DFT results

Pd at the Σ5 (001) twist GB in bcc Mo, one solute atom per 0.99 nm²
functional: DFT-PBEsol
remark: the same calculation in r2SCAN missed its lab check
segregation energy from a substitutional site in bulk Mo (negative if bound) (most stable site): -1.17 eV